Computed values

Pb2RuTaO6 (P4/mmm) by DFT (LDA) (remark: doubtful) -> min. optical phonon freq. at Γ (imag. as negative) 21.95 cm⁻¹
orthorhombic Na2SiSe3 (Cmc21) by DFT (r2SCAN) -> E_form -0.98 eV per atom
tetragonal PdPt4MgSb (P4/mmm) by MACE-MPA-0 (machine-learned potential) -> VRH shear modulus G 57.06 GPa, Young's modulus E in the Hill approximation 152.9 GPa, C11 212.1 GPa, C12 136.0 GPa, C13 131.5 GPa, C33 207.3 GPa
tetragonal BAl4As4Sb (I-4m2) by DFT (r2SCAN) -> direction-averaged hole mass m_h (harmonic mean) 0.372 m_0, VRH shear modulus G 45.95 GPa, Young's modulus E in the Hill approximation 115.0 GPa, C11 142.3 GPa, C12 28.29 GPa